DFT results

Q: What does transition-state theory on ωB97M-V//r2SCAN+rVV10 give for the reaction Hf(NMe2)4 → HfC8H24N4(H)* (in which the surface's O-H bond parts, with what it took from the surface in brackets; Hf(NMe2)4 = tetrakis(dimethylamido)hafnium) at a full inhibitor layer of 1,2,4-triazole (bound by triazole + OH* → C2H2N3* + H2O; 4.2 per nm²) on a-HfO2 (6.7 OH/nm²) (in-plane cell area 1.19 nm², pressure of the gas 10 Pa) (remark: not checked against measurements; one patch of a glass that a learned potential made; with estimated vibrations)?
A: The Arrhenius activation energy of the reaction from the adsorbed state (250 °C) is 0.56 eV, the log10 of the rate constant of the reaction from the adsorbed state in s⁻¹ (250 °C) is 7.7, the log10 of the reverse rate constant in s⁻¹ (250 °C) is 4.1 and the log10 of the forward rate per site in s⁻¹, ignoring the reverse reaction (250 °C) is 3.3.